Simulation summary

* MgSn<sub>2</sub>Ge<sub>3</sub>O<sub>6</sub>, sheet: GGA-PBEsol (remark: doubtful: the cell and its end members may not have kept one structure) ΔE<sub>mix</sub> vs. isostructural 2D MgSn<sub>5</sub>O<sub>6</sub> and 2D MgGe<sub>5</sub>O<sub>6</sub> 2.728 meV per atom